Computed values

Within DFT-PBEsol, the band of the Si-O stretch of OH bonded to Ru and Si (one mode per cell) at the reacting site after the step O-Ru(EtCp)* + N2H4 → O-Ru(NHNH2)* + EtCpH (earlier: Ru(EtCp)(dmpd) binds at O-H and loses dmpd as Hdmpd; dmpd = 2,4-dimethylpentadienyl) on α-cristobalite SiO2(101) with 4.9 single silanols per nm² (1.6 nm² cell) (remark: the product may have lower forms) is found to have a bond length averaged over the stretching bonds of 1.672 Å.